Calculated properties

Task: estimate the PBEsol on r2SCAN geometries result for platinum incorporated on the silicon sublattice in cobalt disilicide [Fm-3m, No. 225] (remark: not checked against measurements).
Answer: Pt impurity formation energy, referenced to bulk Pt and bulk Si 1.14 eV

Q: What does DFT (PBEsol) give for 3C-silicon carbide?
A: The isotropic on-site force constant of C is 24.3 eV/Å².

Task: estimate the DFT (r2SCAN) result for wurtzite AlN doped with 4.17% B on the cation sites ((0001) film, -2% biaxial strain, one Al₄₆B₂N₄₈ SQS, single-domain) (remark: not checked against measurements).
Answer: piezoelectric stress coefficient e33 1.05 C/m², piezoelectric stress coefficient e31 -0.67 C/m², piezoelectric stress coefficient e15 -0.41 C/m² and piezoelectric stress constant e31,f of a clamped thin film -0.93 C/m²

Task: estimate the DFT (r2SCAN) result for an O atom (bonded to 1 In, 1 Ga and 1 Zn at 1.83 to 2.16 Å) in a-InGaZnO₄ model prepared by cooling at 270 K/ps (melt-quench model no. 4, without defects) (remark: such values missed their lab check; a learned potential made the glass; the sign means little, as η is near 1).
Answer: oxygen-17 quadrupolar coupling C_Q -4.62 MHz and electric-field-gradient (EFG) asymmetry η 0.94

Q: What does LAK on r2SCAN geometries give for an In atom (bonded to 5 O at 2.08 to 2.27 Å) (the lower in coupling of 2 such) in a-In₂O₃ (melt-quench model no. 2, without defects) (remark: such values missed their lab check, which had only other elements; a learned potential made the glass)?
A: The indium-115 quadrupolar coupling C_Q is -167 MHz.

Task: estimate the RPBE//r2SCAN+rVV10 result for the reaction SiH4(g) + H* → SiH3* + H2(g) (exchange with a surface group; the molecule's Si atom gives one of its own H atoms to the leaving group, and takes the surface's) at a surface Si atom on hydrogen-passivated silicon (001) 2×1 surface with one buried Ge atom just under the reaction site (A = 2.36 nm² per surface cell) (remark: not checked against measurements; a lower path may exist).
Answer: activation energy from the adsorbed state 2.20 eV, relative energy of the transition state (zero = separated reactants) 2.38 eV, reverse reaction barrier relative to the adsorbed product state 2.32 eV and ΔE‡_overall, largest rise from any state to a subsequent one, desorption step included 2.38 eV

Task: estimate the RPBE on rescaled rev-vdW-DF2 geometries result for Ni in place of one Al atom in the top plane of the Al/Ni-terminated NiAl(110) surface (remark: the same calculation in rev-vdW-DF2 missed its lab check on pure metals).
Answer: substitution energy relative to bulk Al and ferromagnetic bulk Ni 1.38 eV and energy of segregation from the corresponding site 4.2 Å deep to this site (negative if favorable) 0.34 eV

Q: What does transition-state theory on ωB97M-V give for the gas-phase reaction BiH2(iPr) → BiH3 + propene (remark: not checked against measurements)?
A: The lg(k∞/s⁻¹) at T = 200 °C is -11.5, the lg(k∞/s⁻¹) at T = 300 °C is -7.1 and the lg(k∞/s⁻¹) at T = 400 °C is -4.0.